DFT results

crystal & method & result \\
\hline
monolayer MoSeS stacked on monolayer WTeS & r²SCAN+rVV10 with HSE06 band edges & CBO (MoSeS relative to WTeS) 0.036 eV \\
monolayer HfNCl stacked on monolayer GaS & r²SCAN+rVV10 with HSE06 band edges & CBO (HfNCl relative to GaS) -0.597 eV \\